Simulation summary

Compound & Space group & Functional & Result & experiment \\
\hline
CaNaI$_3$ & Pnma & r2SCAN+rVV10, averaged at 300 K & ⟨m$_h$*⟩ 1.28 m_e & - \\
Cd2SeCl2 & P-3m1 & r2SCAN+rVV10, averaged at 300 K & ⟨m$_h$*⟩ 1.29 m_e & - \\
LiSbS$_2$ & Pna2$_1$ & r2SCAN+rVV10, averaged at 300 K & ⟨m$_h$*⟩ 0.17 m_e & - \\
CaGeS$_2$ & P2$_1$/m & r2SCAN, averaged at 300 K & ⟨m$_h$*⟩ 0.34 m_e & - \\
Sn$_4$AgRb$_3$ & Pmmn & r2SCAN+rVV10, averaged at 300 K & ⟨m$_h$*⟩ 0.43 m_e & - \\
Na$_2$GeTeO$_6$ & R3 & a calculation of effective masses (r2SCAN on HSE06's structure, without spin-orbit coupling) & ⟨m$_h$*⟩ 17.10 m_e; electron effective mass for density of states calculations 0.46 m_e; minimum directional electron effective mass 0.40 m_e; heaviest principal electron mass 0.66 m_e; vertical energy gap from the conduction band edge to the next band up 3.32 eV; hole density-of-states effective mass 28.28 m_e & - \\
ZrCuAgS$_3$ & Pmma & a calculation of effective masses (r2SCAN on HSE06's structure, without spin-orbit coupling) & ⟨m$_h$*⟩ 0.59 m_e; electron effective mass for density of states calculations 0.48 m_e; minimum directional electron effective mass 0.33 m_e; heaviest principal electron mass 0.93 m_e; vertical energy gap from the conduction band edge to the next band up 0.43 eV; hole density-of-states effective mass 0.89 m_e & - \\
In$_2$PbK$_2$O$_6$ & C2/m & r2SCAN, averaged at 300 K & ⟨m$_h$*⟩ 4.14 m_e & - \\
CdSiO$_3$ (cadmium metasilicate) & R$\bar{3}$ & a calculation of effective masses (r2SCAN on HSE06's structure, without spin-orbit coupling) & ⟨m$_h$*⟩ 2.47 m_e; electron effective mass for density of states calculations 0.34 m_e; minimum directional electron effective mass 0.25 m_e; heaviest principal electron mass 0.40 m_e; vertical energy gap from the conduction band edge to the next band up 4.40 eV; hole density-of-states effective mass 9.50 m_e & - \\
MgIn$_2$Te$_4$ (magnesium indium telluride) & I$\bar{4}$ & r2SCAN+rVV10, averaged at 300 K & ⟨m$_h$*⟩ 0.74 m_e & - \\
rhombohedral copper iodide & R$\bar{3}$m & r2SCAN, averaged at 300 K & ⟨m$_h$*⟩ 1.39 m_e & CuI (γ, F-43m): hole mass 1.4 m_e \\
SnCaI$_4$ & Pmma & r2SCAN, averaged at 300 K & ⟨m$_h$*⟩ 0.55 m_e & - \\
InYBaTe$_3$ & Imm2 & PBE, averaged at 300 K & ⟨m$_h$*⟩ 0.40 m_e & - \\
Tl$_2$ZrB$_2$O$_6$ & R$\bar{3}$m & r2SCAN, averaged at 300 K & ⟨m$_h$*⟩ 2.35 m_e & - \\
HfCuLiS$_3$ & Cmc2$_1$ & r2SCAN, averaged at 300 K & ⟨m$_h$*⟩ 1.21 m_e & - \\
V$_2$SrCs$_2$O$_7$ & R$\bar{3}$m & r2SCAN, averaged at 300 K & ⟨m$_h$*⟩ 8.31 m_e & - \\